Computed values

With rev-vdW-DF2, we obtain for substitutional F at a lattice site 0.7 Å below the stepped Ir(211) surface (relaxed F position: off-site) (remark: this method missed its lab check on pure metals; metastable, as the impurity lies lower away from the site) an energy to replace one iridium atom with fluorine, referred to gaseous HF less half a molecule of H₂ and to solid iridium of 1.82 eV and an impurity segregation energy, E(this site) − E(same site type 4.6 Å deep) of -2.57 eV. Calculations on a C atom (in CH3AlCl; bonded to 3 H and Al) of reacted AlMe2Cl (split into CH3AlCl2 (with Cl from the slab, with no bond to the surface) and CH3 (on Si)) on Si(100)-(2×1) with the dangling bond of every dimer atom saturated by one Cl (adsorption density 0.85 nm⁻²) with HSE06 ΔSCF on r2SCAN+rVV10 geometries (remark: not checked against measurements; other products may be lower) yield a C 1s XPS chemical shift vs. gas-phase Al(CH3)2Cl (its C bonded to 3 H and Al) of -0.83 eV. Calculations on interstitial Si in HfO2 (space group Pca21) (in the lowest form on its migration path) with HSE06 (remark: a rival form or path lies close; not checked against measurements) yield a lowest eigenvalue of the elastic dipole tensor in charge state +4, with the Fermi level at the VBM (positive for lattice expansion) of 9.5 eV, a second-largest principal value of the elastic dipole tensor Pij at q = +4 with the Fermi level at the valence band edge (positive sign for expansion) of 19.9 eV and a highest principal component of the elastic dipole tensor, P_max (charge state +4, Fermi level at the valence band maximum, positive for expansion of the host) of 45.9 eV. Calculations on gaseous RuI(CO)⁺ (triplet, cation of: carbonyliodoruthenium) with ωB97X-D3(BJ) yield a zero-point vibrational energy of 0.245 eV. Calculations on gaseous BEtCl2⁻ (doublet, anion of: dichloro(ethyl)borane) with ωB97X-D3(BJ) (remark: the ion is at best metastable) yield a B partial atomic charge (Hirshfeld) of -0.13 e, a Hirshfeld (stockholder) charge of the coordinated ethyl group of -0.29 e, a partial charge per Cl atom (Hirshfeld) of -0.29 e, a B Hirshfeld spin population of 0.67, a Hirshfeld spin population of the C2H5 ligand of 0.12 and a Hirshfeld ρs per Cl atom of 0.11. Calculations on the aqueous cleavage of the Si-C bond of Si(CH2SiH3)F2-CH2SiH3 (a cluster model of SiC or SiCO) by OH⁻ (3 further explicit waters, etchant at 1 mol/L, associative path) with r2SCAN-D4/SMD//B3LYP-D4 (remark: this method missed its lab check) yield a Gibbs free energy of activation ΔG‡ at 25 °C for the greatest climb from the reactants or any previously reached minimum of 113.5 kJ mol⁻¹ and a log10 of the reaction rate per bond in 1/s from the Eyring equation at 25 °C with 1 M etchant of -7.1. Calculations on an isolated pair of neutral Ti and Cs atoms (lowest electronic state found) with scalar-relativistic r2SCAN yield a HOMO level at 2.2 Å separation of -2.81 eV, a HOMO level at 2.4 Å separation of -2.75 eV, a HOMO level at 2.6 Å separation of -2.72 eV and a HOMO level at 2.8 Å separation of -2.70 eV. With PBEsol (partly with r2SCAN force constants) + T-matrix and Boltzmann transport, we obtain for the In_Ga defect in hexagonal gallium nitride (defect conc. 1E20/cm³, charge 0) (remark: the same calculation in r2SCAN missed its lab check) an average inverse relaxation time for phonon-defect scattering at 1 THz of 0.040 ns⁻¹, an average inverse relaxation time for phonon-defect scattering at 1.5 THz of 0.26 ns⁻¹, an average inverse relaxation time for phonon-defect scattering at 2 THz of 1.2 ns⁻¹, an average inverse relaxation time for phonon-defect scattering at 3 THz of 27 ns⁻¹, an average inverse relaxation time for phonon-defect scattering at 4 THz of 71 ns⁻¹ and an average inverse relaxation time for phonon-defect scattering at 6 THz of 24 ns⁻¹. With DD-RSH-CAM, we obtain for the Mo_In defect in ordered In₀.₁₂₅Al₀.₈₇₅N (space group Cm, #8) (chemically ordered alloy) a dNN(Mo–N) at q = +3 of 1.84 Å, an off-center displacement of Mo (charge state +3) of 0.04 Å, a dNN(Mo–N) at q = +2 of 1.89 Å, an off-center displacement of Mo (charge state +2) of 0.06 Å, a dNN(Mo–N) at q = +1 of 1.95 Å and an off-center displacement of Mo (charge state +1) of 0.09 Å. With unimolecular rate theory on r2SCAN-D4//PBE0-D3(BJ), we obtain for gaseous AlCl2F (partial pressure 10 Pa in 100 Pa of N₂) (remark: the same calculation in ωB97M-V missed its lab check on main-group rates) a decadic logarithm of the maximum total rate coefficient for single-step unimolecular decomposition in s⁻¹ at 100 °C of -52.1, a decadic logarithm of the maximum total rate coefficient for single-step unimolecular decomposition in s⁻¹ at 200 °C of -38.4, a decadic logarithm of the maximum total rate coefficient for single-step unimolecular decomposition in s⁻¹ at 300 °C of -29.5 and a decadic logarithm of the maximum total rate coefficient for single-step unimolecular decomposition in s⁻¹ at 400 °C of -23.3. With LAK on r2SCAN geometries, we obtain for an O atom (neighbours Ga at 1.86 Å (which has 4 O), Zn at 1.95 Å (4 O), In at 2.13 Å (6 O); 1.99 Å from the defect) at an O vacancy (charge +2; the missing O was bonded to 2 Ga and 1 Zn; nearest metals Ga at 2.1 Å, Zn at 2.2 Å, Ga at 2.6 Å, Zn at 3.0 Å and In at 3.2 Å) in InGaZnO₄ with an amorphous structure (remark: such values missed their lab check; a learned potential made the glass) a C_Q(¹⁷O) of 5.67 MHz and an EFG tensor asymmetry of 0.25. With r2SCAN+rVV10//rev-vdW-DF2, we obtain for the reaction tmm* + O* → CH2C(CH)CH2* + OH* on Ru(10-11) (tmm: trimethylenemethane) (remark: not checked against measurements) a reaction energy E_rxn, non-interacting separate adsorbates of 0.40 eV. With HSE06, we obtain for a Si3≡Si• dangling bond near the SiO₂/Si(001) interface (0.8 Å on the silicon side of interface no. 2) (remark: one site in one model; this method missed its lab check) a Fermi contact coupling of 29Si at the atom carrying the most spin, charge state 0 of -305.8 MHz. Calculations on Ga on Zr's site in ZrSiO4 (space group I41/amd) (with the pure elements as reservoirs) with HSE06 (remark: a hybrid suits this metal reservoir poorly; not checked against measurements) yield a defect formation energy at mid-gap of 7.12 eV, a thermodynamically stable charge state at EF = E_VBM + Eg/2 of -1 e, a charge-state +1 formation energy (EF at the VB maximum) of 8.50 eV, a charge-state -1 formation energy (EF at the VB maximum) of 10.35 eV and a charge-state -3 formation energy (EF at the VB maximum) of 22.41 eV. With GGA-PBEsol, we obtain for Nb-doped monoclinic ZrO₂ (P21/c) with 12.5% of cation sites doped and charge-compensating cation vacancies on 3.12% of cation sites (fully relaxed, single Zr₂₇Nb₄O₆₄ SQS) a mean static k value at fixed strain of 21.8, a smallest principal component of the clamped static dielectric tensor of 17.8, a second-largest principal static permittivity at constant strain of 22.8 and a maximum principal value of the clamped static dielectric tensor (constant strain) of 24.8. With DD-RSH-CAM, we obtain for the Moᵢ defect in B-tantalum pentoxide (space group C2/c, #15) (remark: a lower state may be missing; this method missed its lab check on levels) a ZPL energy for electron capture by the +5 charge state of 3.00 eV, a lattice relaxation energy for electron capture by the +5 charge state of 1.12 eV, an average phonon energy ⟨ħω⟩ for electron trapping at a defect of charge +5 of 80 meV, a lower limit of the Huang-Rhys parameter for electron capture at q = +5 of 14.0, a configuration-coordinate crossing-point barrier for electron capture by the +5 charge state of 0.79 eV and an Eem (radiative e⁻ capture, initial charge +5) of 1.88 eV. Calculations on the electron-impact fragmentation of MnOBr gas into the cation MnO⁺ and the atomic anion Br⁻ with PBE0-D3(BJ)//ωB97X-D3(BJ) (remark: not checked against measurements) yield a minimum energy thermochemically required for the reaction at 0 K of 8.51 eV. With ωB97M(2)//PBE0-D3(BJ), we obtain for the gas-phase reaction Al(CH3CH(CH2)CH3)2(hfac) → Al(CH3CH(CH2)CH3)(CH3CHCH2)(hfac) + CH3 (hfac: hexafluoroacetylacetonate) (remark: not checked against measurements) a 298 K enthalpy of reaction of 276.5 kJ mol⁻¹. With HSE06+rVV10 on r2SCAN+rVV10 geometries, we obtain for single Ti atom on freestanding graphene with a divacancy whose 4 edge carbons each bind a single H (remark: not checked against measurements; leaving the opening costs more) a penetration barrier through the sheet from the landing site of 0.44 eV. Calculations on Sn on In's site with added H near the interface of amorphous Al2O3 on bixbyite In2O3(001) (0.9 Å into the bixbyite In2O3 from interface 1) with TASK (remark: one site in one model; a metastable level in HSE06; the passivant doesn't stay bonded at the defect; its depth differs with its charge; the same calculation in HSE06 missed its lab check) yield a position of the +1/0 defect level above the bixbyite In₂O₃ valence band maximum of 1.14 eV. Calculations on the Si adatom on Rh/Si-terminated MnP-type RhSi(101) (top atoms shifted to the lowest form found in the cut's own cell) with RPBE (remark: not checked against measurements) yield an effective energy of formation at 300 °C with respect to the bulk stoichiometric crystal of 0.91 eV. Calculations on cyclo[C(CH₂)CCHCHCH]_ad + O_ad → cyclo[C(CH)CCHCHCH]_ad + OH_ad on the (111) surface of Pt with RPBE//rev-vdW-DF2 yield an E_act vs. separately adsorbed reactants of 1.52 eV. With rev-vdW-DF2//r2SCAN+rVV10, we obtain for the ligand transfer F* + Al(CH3)3 → CH3* + AlF(CH3)2, which hands CH3 to a top Zn atom (originally bonded to 4 F and 1 O; already with 1 CH3 in place of as many F; already 4.5 Å from its original site) on fluorinated wz-ZnO(101̄0), 11.9 F nm⁻² (1.34 nm² surface cell) (remark: not checked against measurements; the surface is metastable, as it has a lower form) a binding energy of the reactant on the surface before reaction (negative if bound) of -1.70 eV, a net reaction energy including product desorption, relative to the separated reactants of -0.46 eV, a reaction energy before product desorption, relative to the separated reactants of -1.02 eV and a product desorption energy of 0.56 eV. With HSE06 ΔSCF on r2SCAN+rVV10 geometries, we obtain for a surface Al atom (bonded to 4 O, and to C of the adsorbate; 1.5 Å below the adsorbate-free surface's top heavy atom) beside reacted ZnEt2 (split into C2H5Zn (on O) and C2H5 (on Al)) on OH-terminated amorphous Al₂O₃ (7.2 OH nm⁻²) (adsorption density 0.45 nm⁻²) (remark: its lab check passed, but had no case like this; one small patch, and a learned potential made the glass; the surface is metastable, as it has a lower form; other products may be lower) a ΔEB(Al 2p3/2) relative to the substrate line of -0.30 eV. With r2SCAN+rVV10, we obtain for isolated Sn atom on defective free-standing ML InSe (one V_Se, upper face) (relaxed adsorption geometry, approach from above) a QTAIM charge of Sn of 0.09 e, a Hirshfeld spin population of Sn, N↑ − N↓ of 0.81 Bohr magnetons, a total spin magnetic moment of 2 Bohr magnetons and a closest Sn–In distance of 3.02 Å. Calculations on a stack of MoSe2, MoSe2 and WSe2 (bottom to top) in AbA BcB CbC stacking (anion positions in capital letters, lowest plane first, strained to remove the lattice mismatch) with HSE06 on r2SCAN+rVV10 geometries (remark: not checked against measurements) yield a valence-band maximum (VBM) at Γ vs. vacuum above the slab of -5.420 eV, a share of the VBM partial charge density in layer 1 from the bottom of 11 %, a share of the VBM partial charge density in layer 2 from the bottom of 52 %, a share of the VBM partial charge density in layer 3 from the bottom of 37 %, a conduction band minimum at K relative to the top vacuum level of -3.826 eV and a share of the CBM partial charge density in layer 1 from the bottom of 100 %. Calculations on gaseous Zr(O)H (name: hydridooxozirconium) with ωB97M-V//ωB97X-D3(BJ) (remark: not checked against measurements) yield a vertical ionisation energy (VIE) of 7.00 eV, an IE_ad of 6.93 eV, a VEA of 1.14 eV, an adiabatic electron affinity (AEA) of 1.18 eV and an anion VDE of 1.21 eV. Calculations on one yttrium atom on free-standing monolayer 1H-MoS₂ with one molybdenum vacancy with r2SCAN+rVV10 (remark: not checked against measurements; leaving the opening costs more) yield an activation energy for penetration of the sheet from its lowest-energy site of 3.47 eV. Calculations on the aqueous cleavage of the Si-N bond of Si(NHSiH3)3-NH2 (a cluster model of silicon nitride) by HO2⁻ (keeping its O-O bond) (explicit solvation by 3 further H2O, 1 mol dm⁻³ etchant, by an associative mechanism) with ωB97M-V/SMD//B3LYP-D4 (remark: this method missed its lab check; the change with temperature is unreliable; ωB97M-V's Si-N barriers are far below those from measured etch rates) yield a Gibbs free energy of activation ΔG‡ at 80 °C for the greatest climb from the reactants or any previously reached minimum of 63.3 kJ mol⁻¹ and a log10 of the reaction rate per bond in 1/s from the Eyring equation at 80 °C with 1 M etchant of 3.5. Calculations on the reaction Ni(tmeda)Cl2(g) + 5/2 SiH3N(CH3)2(g) → NiSi2(s) + tmeda(g) + 1/2 SiCl4(g) + 5/2 CH3NCH2(g) + 5 H2(g) (tmeda: tetramethylethylenediamine) with rev-vdW-DF2 (remark: this method missed its lab check, putting depositions too far uphill) yield a ZPE-uncorrected reaction energy (electronic energies only) of 1.35 eV, a Gibbs free energy change at 200 °C for gaseous reactants and products each at 1 bar of -2.67 eV, a Gibbs free energy change at 300 °C for gaseous reactants and products each at 1 bar of -3.36 eV and a Gibbs free energy change at 400 °C for gaseous reactants and products each at 1 bar of -4.06 eV. With LAK on r2SCAN geometries, we obtain for a Zn atom (neighbours O at 1.94, 1.94, 2.02 and 2.13 Å; H at 1.73 Å; nearest metal Zn at 2.66 Å; 1.73 Å from the defect) at interstitial H (charge 0; as H on metal; nearest metals Zn at 1.7 Å, In at 2.7 Å, In at 2.7 Å, In at 2.8 Å and In at 3.0 Å) in amorphous In-Ga-Zn oxide (In:Ga:Zn = 4:1:1) (remark: a learned potential made the glass; the isotropic part lacks core polarization; this form is never the stable one in HSE06) an a_iso(⁶⁷Zn) of -79.7 MHz, a zinc-67 principal hyperfine parameter A of smallest magnitude of -64.9 MHz, a ⁶⁷Zn hyperfine tensor eigenvalue of second-largest magnitude of -75.8 MHz and a largest-magnitude principal component of the zinc-67 hyperfine interaction of -98.4 MHz. With r2SCAN + T-matrix and Boltzmann transport, we obtain for the H_N defect in zincblende boron nitride (q = +2, n_def = 1 × 10²⁰ cm⁻³, no scattering by free carriers) (remark: this method missed its lab check on dopants that give free carriers) an average phonon-defect scattering rate at 3 THz due to the mass difference only of 0.023 ns⁻¹, an average phonon-defect scattering rate at 4 THz due to the mass difference only of 0.071 ns⁻¹, an average phonon-defect scattering rate at 6 THz due to the mass difference only of 0.34 ns⁻¹, an average phonon-defect scattering rate at 8 THz due to the mass difference only of 1.0 ns⁻¹, an average phonon-defect scattering rate at 12 THz due to the mass difference only of 4.6 ns⁻¹ and an average phonon-defect scattering rate at 16 THz due to the mass difference only of 16 ns⁻¹.